DFT results

## wurtzite Al₀.₆₇Sc₀.₃₃N(0001) capacitor with short-circuited Mo(110) electrodes, 8 cation planes thick, ordered alloy with zigzag chains of the rarer cation, bcc Mo strained to fit the film, abrupt single-domain model, with 1/3 N removed for each outermost cation at its top interface, polarized toward the top interface
PBEsol on r²SCAN+rVV10 geometries results
remark: not checked against measurements; includes any change in the interface's reconstruction
energy change from the stoichiometric interface (relative to N2 at 0 K, uncorrected): 2.67 eV per N removed